DFT results

Calculations on monoclinic SbSn2Te4 in C2/m with r2SCAN+rVV10 yield a bulk modulus B_0 of 36 GPa.
With r2SCAN+rVV10, we obtain for orthorhombic GdTe6Th in Amm2 a bulk modulus B_0 of 45 GPa.
With r2SCAN+rVV10, we obtain for rhombohedral GeSc4Se3 in R-3m a bulk modulus B_0 of 85 GPa.
With r2SCAN+U, we obtain for InV2O5 in Cmcm a bulk modulus B_0 of 174 GPa.
With r2SCAN+U, we obtain for triclinic Ba8Ca7F56Mo8Sr in P1 a bulk modulus B_0 of 49 GPa.
With DFT-r2SCAN, we obtain for perovskite CaS3Zr a bulk modulus B_0 of 75 GPa.
With r2SCAN+rVV10, we obtain for trigonal NaNb6Te8 in P-3 a bulk modulus B_0 of 71 GPa.
With DFT-r2SCAN, we obtain for hexagonal Co6O11Sr in P63/mmc a bulk modulus B_0 of 225 GPa.
With r2SCAN+U, we obtain for tetragonal Cu2MgO4 in I41/amd a bulk modulus B_0 of 84 GPa.
With r2SCAN+rVV10, we obtain for monoclinic Br8Na2Pb3 in C2/m a bulk modulus B_0 of 19 GPa.
With DFT-r2SCAN, we obtain for cubic CRh3Y in Pm-3m a bulk modulus B_0 of 213 GPa.
Calculations on orthorhombic Hf2HgN in Cmcm with DFT (LDA) yield a bulk modulus B_0 of 180 GPa.
Calculations on tetragonal Ca2N2Ni in I4/mmm with DFT-r2SCAN yield a bulk modulus B_0 of 93 GPa.
Calculations on rhombohedral Al4CuInS8 in R3m with DFT-r2SCAN yield a bulk modulus B_0 of 92 GPa.
Calculations on triclinic Bi7O28Si8W in P1 with DFT-r2SCAN yield a bulk modulus B_0 of 94 GPa.
Calculations on La2C2Te in C2/c with DFT-r2SCAN yield a bulk modulus B_0 of 66 GPa.
Calculations on monoclinic F2OTe in P21 with r2SCAN+rVV10 yield a bulk modulus B_0 of 29 GPa.
With DFT-r2SCAN, we obtain for Sc2AsSe in R-3m a bulk modulus B_0 of 88 GPa.
With DFT-r2SCAN, we obtain for cubic Ba6Na2Ni in Fm-3m a bulk modulus B_0 of 9 GPa.
With DFT-r2SCAN, we obtain for rhombohedral FeTa in R-3m a bulk modulus B_0 of 197 GPa.
Calculations on tetragonal GeHfV in P4/nmm with r2SCAN+rVV10 yield a bulk modulus B_0 of 152 GPa.
With r2SCAN+rVV10, we obtain for C3S2 in Cmce a bulk modulus B_0 of 8 GPa.
With DFT-r2SCAN, we obtain for tetragonal AlGaS4Zn in I-4 a bulk modulus B_0 of 51 GPa.
With r2SCAN+U+rVV10, we obtain for orthorhombic O3VY in Pnma a bulk modulus B_0 of 202 GPa.
With DFT-r2SCAN, we obtain for hexagonal Al3CuEr3Ge2 in P-62m a bulk modulus B_0 of 94 GPa.
With DFT-r2SCAN, we obtain for tetragonal AuKO in I4/mmm a bulk modulus B_0 of 35 GPa.
With r2SCAN+rVV10, we obtain for Cs2Pb2Te3 in C2/c a bulk modulus B_0 of 20 GPa.
With DFT-r2SCAN, we obtain for tetragonal LuNi2Si3 in I4/mmm a bulk modulus B_0 of 147 GPa.
With r2SCAN+rVV10, we obtain for hexagonal CdClHS in P63mc a bulk modulus B_0 of 27 GPa.
Calculations on cubic NiSeSn in P213 with DFT-r2SCAN yield a bulk modulus B_0 of 98 GPa.
Calculations on CrO2Pd delafossite with DFT-r2SCAN yield a bulk modulus B_0 of 190 GPa.
With DFT-r2SCAN, we obtain for orthorhombic BaGa5Pt2 in Immm a bulk modulus B_0 of 72 GPa.